At the LDA+SOC level, WZrSe3Te (space group #156) (at 4 GPa) shows a DOS near EF (about ±0.2 eV) of 0.535 states/eV per atom.
According to HSE12s, NbTaSi2C4 (space group #156) (-4.5% biaxial strain in the (10-10) plane, other dimensions held) (remark: doubtful) has a DOS near EF (about ±0.2 eV) of 0.257 states/eV per atom.
At the DFT (LDA) level, NiPt2CoSi2 (space group #160) (+1.5% biaxial strain in the (0001) plane) shows a DOS near EF (about ±0.2 eV) of 0.325 states/eV per atom, an E(ε) − E(0) of 4.475 meV per atom and a direction-averaged in-plane stress σip (positive for tension) of 3.495 GPa.
According to WC, MgNi2Ga (space group P63/mmc) has a DOS near EF (about ±0.2 eV) of 0.541 states/eV per atom.
At the DFT-HSE06 level, CoNbGe (space group #186) shows a DOS near EF (about ±0.2 eV) of 0.216 states/eV per atom, a polycrystalline shear modulus in the Voigt-Reuss-Hill approximation of 104.7 GPa, an E_Hill of 266.1 GPa, an elastic constant C11 of 364.3 GPa, an elastic constant C12 of 155.1 GPa and an elastic constant C13 of 119.9 GPa.
According to DFT-r2SCAN, GaInBSb3 (space group #8) has a DOS near EF (about ±0.2 eV) of 0.024 states/eV per atom.
At the r²SCAN+D3(BJ)-ATM level, MgTi (space group #129) (remark: doubtful) shows a DOS near EF (about ±0.2 eV) of 0.513 states/eV per atom and an avg. Fermi velocity vF of 3.051 10⁵ m/s.
At the DFT-HSE06 level, PdAuAgIn (space group I-4m2) shows a DOS near EF (about ±0.2 eV) of 0.302 states/eV per atom and an avg. Fermi velocity vF of 12.17 10⁵ m/s.
According to DFT-HSE06, Ti3MoRh2 (space group P4/mmm) has a DOS near EF (about ±0.2 eV) of 0.464 states/eV per atom.
According to DFT-PBEsol, Al2CuRu (space group #186) (remark: doubtful) has a DOS near EF (about ±0.2 eV) of 0.449 states/eV per atom.
At the rev-vdW-DF2 level, Zn2SbTe (space group #38) (on the lattice of Cu2SbTe) shows a DOS near EF (about ±0.2 eV) of 0.409 states/eV per atom and an avg. Fermi velocity vF of 7.020 10⁵ m/s.
According to AM05, AuZr2P (space group #38) has a DOS near EF (about ±0.2 eV) of 0.686 states/eV per atom and an avg. Fermi velocity vF of 3.411 10⁵ m/s.